r2SCAN+rVV10 gives HfO2 in the tetragonal P42/nmc structure with Se substituted on 1.56% of the anion sites (relaxed lattice, Hf32O63Se simulation cell) (remark: the tetragonal cell is distorted, and is tetragonal only on average) an effective coordination number of Hf of 6.3, a mean bond length of Hf of 2.125 Å, an effective coordination number of O of 3.2, a mean bond length of O of 2.126 Å, an effective coordination number of Se of 3.9 and a mean bond length of Se of 2.568 Å. r2SCAN+rVV10 predicts that antipolar orthorhombic Pbca Hf0.5Zr0.5O2 with 1.56% uncompensated O vacancies on the O sites (Hf16Zr16O63 SQS supercell, one configuration, matched to the polar phase's (001) plane at 0% biaxial strain, own lowest-energy orientation) has an effective coordination number of Hf of 6.9, a mean bond length of Hf of 2.135 Å, an effective coordination number of Zr of 6.6, a mean bond length of Zr of 2.144 Å, an effective coordination number of O of 3.4 and a mean bond length of O of 2.138 Å. r2SCAN+rVV10 gives tetragonal (P42/nmc) HfO2:N,H with anion-site concentrations of 3.12% N and 3.12% H (relaxed lattice, Hf32O60N2H2 simulation cell) an effective coordination number of Hf of 6.6, a mean bond length of Hf of 2.137 Å, an effective coordination number of O of 3.3, a mean bond length of O of 2.140 Å, an effective coordination number of H of 2.3 and a mean bond length of H of 2.048 Å. r2SCAN+rVV10 predicts that monoclinic (P21/c) Hf0.5Zr0.5O2 with Se on 1.56% of the anion sites (stress-free, one quasi-random Hf16Zr16O63Se cell) has an effective coordination number of Hf of 6.7, a mean bond length of Hf of 2.132 Å, an effective coordination number of Zr of 6.7, a mean bond length of Zr of 2.149 Å, an effective coordination number of O of 3.4 and a mean bond length of O of 2.139 Å.